tetragonal ordered AgIn0.5Al0.5Se2 (space group I-4); r²SCAN, from the elastic constants; longitudinal elastic wave velocity of the polycrystalline aggregate 3.75 km/s; shear-wave speed in the polycrystal 1.69 km/s; Debye temperature (TD) derived from the elastic tensor 190 K
trigonal VNbCl6 (space group P-31m); r²SCAN+U+rVV10, from the elastic constants; longitudinal elastic wave velocity of the polycrystalline aggregate 3.07 km/s; shear-wave speed in the polycrystal 1.78 km/s; Debye temperature (TD) derived from the elastic tensor 192 K